{"compound": "Cs2CuF6", "space_group": "Fm-3m", "method": "r2SCAN+D3(BJ)", "net magnetic moment [μB/atom]": 0.11}
{"compound": "cubic CaLaFeTiO6", "space_group": "F-43m, No. 216", "method": "SCAN", "remark": "doubtful: the run may have ended in a false, metastable or unconverged electronic or spin state", "net magnetic moment [μB/atom]": 0.23}